[r2SCAN] ZrCo6Si4 (space group P-6m2): log moment slope with log volume = 5.12, hydrostatic bulk modulus = 209 GPa
[r2SCAN] Ni2IrZn (space group Cmmm, No. 65): interband ε2 (3 eV) = 13, interband ε2 (5 eV) = 7.4
[r2SCAN] Fe2Pd4Au3 (space group C2/m): sizes of spin moments (with spin-orbit coupling, Fe) = 3.40 μB, sizes of spin moments (with spin-orbit coupling, Pd) = 0.21 μB, net spin moment (with spin-orbit coupling) = 7.44 μB per formula unit
[r2SCAN] GdB6O9(OH)3 (space group R3c, No. 161): electron density of states mass = 50 m_e, effective density of conduction states at 300 K = 8.8e+21 per cm³, distance to the next conduction band of its spin = 0.00 eV, distance to the conduction bottom of the other spin = 1.45 eV, hole mass = 10 m_e, hole density of states mass = 10 m_e
[r2SCAN] HfZrRhCu (space group F-43m, No. 216): electrons per atom (filled shells, Hf 5d) = 3.0, band centre from the Fermi level (filled shells, Hf 5d) = -2.67 eV, electrons per atom (filled shells, Zr 4d) = 3.1, band centre from the Fermi level (filled shells, Zr 4d) = -2.57 eV, electrons per atom (filled shells, Rh 4d) = 8.3, band centre from the Fermi level (filled shells, Rh 4d) = -3.32 eV
[r2SCAN] CaSnWO6 (space group P-31c, No. 163): mean Bader charge (Ca) = 1.68 e, mean Bader charge (Sn) = 2.59 e, mean Bader charge (W) = 3.16 e, mean Bader charge (O) = -1.24 e
[r2SCAN] La2Ag7Al3 (space group P2/m, No. 10): mean Bader charge (La) = 1.54 e, mean Bader charge (Ag) = -0.72 e, mean Bader charge (Al) = 0.66 e
[r2SCAN+rVV10] C36H12F4N4 (space group P-1, No. 2): mean electron mass = 2.50 electron masses
[r2SCAN] Zr2Co2Si (space group C2/c, No. 15): quadrupole coupling size (Co) = 26.4 MHz, highest NQR line (Co) = 5.59 MHz, field gradient Vzz (Si) = -2.39 ×10²¹ V/m², field gradient's asymmetry (Si) = 0.14
[r2SCAN] Hf5Co2Te2 (space group Cmcm, No. 63): theoretical band gap = 0.0 eV
[r2SCAN] Ba3CaZn3 (space group Cmcm, No. 63): resistivity times mean free path along worst axis = 42.1 ×10⁻¹⁶ Ω m²
[r2SCAN] MgCu5Au6 (space group Immm, No. 71): permittivity at 633 nm (ε1) = -11, permittivity at 633 nm (ε2) = 5.5
[r2SCAN] Y6RhIr5 (space group Cmmm, No. 65): states at the Fermi level per eV per atom of its element (Y 4d) = 0.13, states at the Fermi level per eV per atom of its element (Rh 4d) = 0.45, states at the Fermi level per eV per atom of its element (Ir 5d) = 0.29
[r2SCAN] Ti5Fe4Ir (space group P4/mmm): volume = 14 Å³ per atom
[r2SCAN+U] ZnTiMo(PO4)3 (space group R3c): theoretical band gap = 1.4 eV
[r2SCAN] NbVMo2 (space group Pmma): nearest neighbours (V–Mo) = 2.60 Å, nearest neighbours (Nb–Mo) = 2.73 Å
[r2SCAN] NiAuBi2 (space group P-3m1) (remark: metallic, and in good metals electrons carry most of the heat): bulk over shear modulus = 3.39, longitudinal sound speed = 3.16 km/s, transverse sound speed = 1.45 km/s, mean sound speed = 1.64 km/s, Debye temperature = 173 K, minimum lattice thermal conductivity = 0.42 W/(m K)
[r2SCAN+U+rVV10] CsNiRuCl6 (space group P312): volume = 29 Å³ per atom
[r2SCAN] La8Te (space group P-62m): volume = 37 Å³ per atom
[HSE06+SOC] Cu2HgSnTe2S2 (space group C2, No. 5): electron mass in the lightest direction = 0.089 m_e, electron mass in the heaviest direction = 0.11 m_e, electron density of states mass = 0.087 m_e, effective density of conduction states at 300 K = 6.4e+17 per cm³, hole mass = 0.63 m_e, hole mass in the lightest direction = 0.46 m_e
[r2SCAN] La2PdPt4Si3 (space group P-4m2, No. 115): field gradient Vzz (La) = 5.11 ×10²¹ V/m², field gradient's asymmetry (La) = 0.70, quadrupole coupling size (La) = 25.4 MHz, highest NQR line (La) = 5.17 MHz, field gradient Vzz (Pd) = 2.51 ×10²¹ V/m², field gradient's asymmetry (Pd) = 0.00
[r2SCAN] ZrPtAl (space group Pnma, No. 62): states at the Fermi level per eV per atom of its element (Zr 4d) = 0.81, states at the Fermi level per eV per atom of its element (Pt 5d) = 0.19, states at the Fermi level per eV per atom of its element (Al 3p) = 0.32
[r2SCAN+rVV10] Rb2CaCu2Cl6 (space group C2/m, No. 12): energy of formation = -1.8 eV per atom
[r2SCAN] ZrTiRh (space group P4/nmm, No. 129): volume = 17 Å³ per atom